Computed values

r²SCAN+SOC predicts that Va_In× (next to 2 Sb and 4 Se) in In₄SbSe₃ (space group I4/mmm, #139) (32-atom cell) has a density of states within about 0.4 eV of the Fermi energy of 0.289 states/eV per atom.
HSE06 predicts that Sn_Pt× (site 2 of 3) in Sn₃Pt₄MgCa₂ (space group P-4m2, #115) (30-atom cell) has a density of states within about 0.4 eV of the Fermi energy of 0.389 states/eV per atom.
HSE06+D3(BJ) gives Cu₂Ca₃O₄Br₂ (space group I4/mmm, #139) a density of states within about 0.4 eV of the Fermi energy of 0.104 states/eV per atom.
r2SCAN predicts that Ga₃Zn₇ (space group P-1, #2) has a density of states within about 0.4 eV of the Fermi energy of 0.239 states/eV per atom.
v2-sregTM predicts that La2Ir3CuP4 (space group P-4m2) has a density of states within about 0.4 eV of the Fermi energy of 0.420 states/eV per atom.
HSE06 gives InAu₅Mn (space group P4/mmm, #123) a density of states within about 0.4 eV of the Fermi energy of 0.305 states/eV per atom, a spin polarisation in the vicinity of the Fermi level of -6.99 % and a max. atomic spin moment ms of 4.609 Bohr magnetons.
rev-vdW-DF2 predicts that Nb_Mo in MoWTi₂C₃ (space group P1, #1) (1 in 4) has a density of states within about 0.4 eV of the Fermi energy of 0.375 states/eV per atom.
HSE06 gives a neutral Sn-on-Pd antisite in YPd2Sn (space group P63/mmc) (32-atom cell) a density of states within about 0.4 eV of the Fermi energy of 0.376 states/eV per atom.
PBEsol predicts that Al₃CuRuCo (space group I4/mmm, #139) (remark: doubtful: the average over energy may be far from the value at the Fermi level itself, and can even change the other way) has a density of states within about 0.4 eV of the Fermi energy of 0.358 states/eV per atom.
PBEsol predicts that Ir_Rh (12-fold site) in Sn₄Rh₆La (space group P-6m2, #187) (1 in 18) has a density of states within about 0.4 eV of the Fermi energy of 0.489 states/eV per atom.
r²SCAN+SOC gives In_Si in PdPtSi (space group P4/nmm, #129) (1 in 8) a density of states within about 0.4 eV of the Fermi energy of 0.152 states/eV per atom.
PBEsol predicts that W_Hf in V₄ZrHf (space group F-43m, #216) (1 in 4) has a density of states within about 0.4 eV of the Fermi energy of 1.644 states/eV per atom.